Simulation summary

1. gas-phase abstraction Ru(C2H5)Cp(CO)2 + Br → Ru(CH3CH)Cp(CO)2 + HBr: PW6B95-D3(BJ)//ωB97X-D3(BJ) (remark: the same calculation in ωB97M-V missed its lab check on transition metals' reaction enthalpies) enthalpy of reaction at 298 K 37.7 kJ mol⁻¹
2. ZnO(10-10) (wurtzite, clean surface), surface Zn atom (bonded to 3 O, and to Si of the adsorbate; 0.3 Å above the adsorbate-free surface's top heavy atom) beside the adsorbed product of the step SiCl3* → SiCl2* + Cl* (earlier: Si2Cl6 dissociates at its bond to SiCl3; SiCl3 = trichlorosilyl), coverage 0.75 × 10¹⁴ cm⁻²: r2SCAN on r2SCAN+rVV10 geometries (remark: the product may have lower forms) atoms-in-molecules (AIM) charge on Zn in the ground state 0.96 e, Bader atomic charge q(Zn) in the core-hole final state, hole charge counted 1.43 e
3. o-HfO2 (Pca2_1), defect pair of interstitial O and a Zr atom occupying a Hf lattice site, charge +1, spin 1/2, about C1 symmetry, nucleus: O with 1 O at 1.31 Å, 1 Hf at 2.14 Å and 1 Zr at 2.20 Å, part of the defect and with the most spin: PBEsol on HSE06 geometries (remark: this charge is never the stable one; the electron may be partly the host's own) ¹⁷O A_iso -18.4 MHz, ¹⁷O anisotropic hfi parameter (A∥ − a)/2 -69.6 MHz, N↑ − N↓ in the atom's Voronoi cell 0.393 electrons
4. bare β-Si3N4(0001), C atom (in C6H14NSi; bonded to 2 H and C, and to Si of the surface; C-C 1.58 Å, C-surface Si 1.88 Å) of reacted SiH3(NiPr2) (split into C6H14NSi (on N and Si), H (on Si) and 2 × H (on N)), coverage 0.67 per nm²: r2SCAN on r2SCAN+rVV10 geometries (remark: the surface is metastable, as it has a lower form; other products may be lower) atoms-in-molecules (AIM) charge on C in the ground state -0.69 e, Bader atomic charge q(C) in the core-hole final state, hole charge counted -1.36 e, ΔN_Bader of the adsorbate (core-hole state minus ground state, overestimates charge transfer) 0.25